First-principles data

[Boltzmann equation in r2SCAN+rVV10] chalcopyrite BeSiAs₂, temperature: 900: lattice thermal conductivity (κ_xx + κ_yy + κ_zz)/3 at 900 K (r2SCAN, BTE) = 29.74 W/m·K, smallest eigenvalue of the κ_L tensor at 900 K (r2SCAN-BTE) = 29.48 W/m·K, max/min LTC anisotropy at 900 K (DFT-r2SCAN + BTE) = 1.03, mean fractional phonon linewidth at T = 900 K from r²SCAN Boltzmann transport calculations = 1.21 %
[Boltzmann equation in r2SCAN+rVV10] ZrNiSn half-Heusler, temperature: 900: lattice thermal conductivity (κ_xx + κ_yy + κ_zz)/3 at 900 K (r2SCAN, BTE) = 5.99 W/m·K, smallest eigenvalue of the κ_L tensor at 900 K (r2SCAN-BTE) = 5.99 W/m·K, max/min LTC anisotropy at 900 K (DFT-r2SCAN + BTE) = 1.00, mean fractional phonon linewidth at T = 900 K from r²SCAN Boltzmann transport calculations = 1.84 %, off-diagonal share of the lattice thermal conductivity at 900 K from r2SCAN Boltzmann transport = 2.65 %